First-principles data

BaAg3Te3 (No. 148), neutral vacant Ba site (Vac_Ba), 28-atom host supercell, chemical potentials taken from the elemental phases | r2SCAN | E_f: 5.1 eV
TiRhPdCu (No. 47), neutral Ti on the Cu site (Ti_Cu), 32-atom host supercell, chemical potentials taken from the elemental phases | r2SCAN | E_f: 0.3 eV
Mg3MnN3 (No. 147), neutral vacant N site (Vac_N), 42-atom host supercell, chemical potentials taken from the elemental phases | PET-OMat-S (machine-learned potential) | E_f: 2.3 eV
Zr4O (No. 221), neutral vacant Zr site (Vac_Zr) (14-fold site), O-rich environment, 40 atoms per supercell | AM05 (remark: doubtful: it includes the strain energy of another functional's geometry) | E_f: 1.3 eV
ordered Ge0.5Si3.5C (No. 160), neutral C self-interstitial (C_i), 30-atom host supercell, chemical potentials taken from the elemental phases | rev-vdW-DF2 (remark: doubtful: it includes the strain energy of another functional's geometry) | E_f: 2.3 eV
In5GaP4Sb2 (P3m1), neutral Sb-on-In antisite (site 3 of 5), 36-atom cell, from the pure elements | vdW-DF (remark: doubtful: it includes the strain energy of another functional's geometry) | E_f: 1.6 eV
Hf2NbGe (P4/mmm), neutral Hf-on-Ge antisite, 32-atom cell, from the pure elements | PBEsol | E_f: 2.2 eV
ordered Mg0.25Zn0.75S0.25Se0.75 (No. 8), neutral vacant Mg site (Vac_Mg), 32-atom host supercell, chemical potentials taken from the elemental phases | PBEsol | E_f: 4.8 eV
Pb5CdSe3Te3 (No. 1), neutral vacant Pb site (Vac_Pb) (next to 5 Se and 1 Te), 24-atom host supercell, chemical potentials taken from the elemental phases | HSE06 (remark: doubtful: it includes the strain energy of another functional's geometry) | E_f: 2.1 eV
HfZrZn2 (P4/mmm), neutral Hf vacancy, 32-atom cell, from the pure elements | SevenNet-0+D3(BJ) (machine-learned potential) | E_f: 2.2 eV
La2Ir3PdAl4 (No. 115), neutral Al self-interstitial (Al_i), 40-atom host supercell, chemical potentials taken from the elemental phases | HSE06 (remark: doubtful: it includes the strain energy of another functional's geometry) | E_f: 2.3 eV
ordered InP0.125As0.75Sb0.125 (No. 8), neutral vacant In site (Vac_In) (site 3 of 8), 32-atom host supercell, chemical potentials taken from the elemental phases | PET-MAD-S 1.6 (machine-learned potential) | E_f: 3.9 eV
Ba2HgAsBi (No. 9), neutral H in an interstitial position (H_i), 30-atom host supercell, chemical potentials taken from the elemental phases | PBEsol | E_f: 0.6 eV
V6IrAl (No. 200), neutral Ir on the Al site (Ir_Al), 32-atom host supercell, chemical potentials taken from the elemental phases | HSE06 (remark: doubtful: it includes the strain energy of another functional's geometry) | E_f: -1.5 eV
Ga4BAs5 (R3m), neutral As vacancy (site 3 of 5), 70-atom cell, from the pure elements | HSE06 (remark: doubtful: it includes the strain energy of another functional's geometry) | E_f: 3.5 eV
NiZnGa (No. 131), neutral Ni on the Ga site (Ni_Ga), 24-atom host supercell, chemical potentials taken from the elemental phases | HSE06 (remark: doubtful: it includes the strain energy of another functional's geometry) | E_f: 1.2 eV